Calculated properties

Compound & Case & Method & Remark & Initial-state In 1s core-level binding energy shift relative to the In average in the defect-free film [eV] & Defect-induced initial-state shift in the In 1s binding energy of the same atom [eV] \\
\hline
low-density a-InGaZnO4 (ρ = 4.75 g/cm³) & In atom (bonded to 4 O and 1 H; to 5 O without the defect; 2.07 Å from the defect) at an O vacancy holding two H (charge +2; as one H on metal and a hydroxyl; the missing O was bonded to 1 In, 1 Ga and 1 Zn; nearest metals Ga at 1.8 Å, In at 2.1 Å, Zn at 2.6 Å, Ga at 3.1 Å and Zn at 3.8 Å) & DFT-r2SCAN & not checked against measurements; a learned potential made the glass; without the cell's charged background, about 0.2 eV higher per unit of positive charge; with the core hole its sign may differ & 0.92 & 0.83 \\